Simulation summary

Task: estimate the GGA-PBEsol result for BaSn2Te3 (P-3m1) (P3m1 order with 33% unlike pairs).
Answer: theoretical band-gap energy 0.55 eV

Task: estimate the HSE06 hybrid DFT result for NaGeSb (P63mc).
Answer: theoretical band-gap energy 0.39 eV

Q: What does rev-vdW-DF2 give for magnesium scandium sulfide (R-3m) (applied [11-20]–[1-100] shear of +1.8%)?
A: The hole conductivity effective mass (directional harmonic mean) is 2.013 mₑ, the strain energy per atom is 0.344 meV/atom and the tangential stress is 0.257 GPa.

Task: estimate the SevenNet-0 (machine-learned potential) result for Rb2AgHoF6 (P4/mmm).
Answer: volume 20.2 Å3/atom

Task: estimate the vdW-DF3-opt1 result for B5N4As (Imm2) (remark: doubtful: it includes the strain energy of another functional's geometry).
Answer: E_form -0.72 eV atom⁻¹

Task: estimate the HSE12 result for Mn3Sn (Pm-3n) (remark: not the ground state).
Answer: magnetic moment per atom 3.10 μB per atom

Q: What does GGA-PBEsol give for Sn2Ge5Se3Te4 (Cm) (+3% biaxial strain in (100), no Poisson relaxation)?
A: The strain energy per atom is 14.36 meV/atom and the mean in-plane stress (negative in compression) is 2.723 GPa.

Task: estimate the rVV10 result for C4H8N12S6 (P21/c).
Answer: conduction-band effective mass 2.59 mₑ

Q: What does GGA-PBEsol give for WTiPt2 (Cmmm)?
A: The E_form is -0.61 eV atom⁻¹.

Q: What does MACE-MPA-0 (machine-learned potential) give for Mn4NiCu5 (P3m1) (remark: not the ground state)?
A: The volume is 11.9 Å3/atom.

Q: What does r2SCAN meta-GGA give for Mn4GaC2As (P-6m2) (pressure: 1.5 GPa)?
A: The volumetric strain is -1.105 %.

Task: estimate the rVV10 result for Cd2Pb4I11Br (Pm).
Answer: Cd-site bond length averaged over the 6 nearest neighbours 3.042 angstrom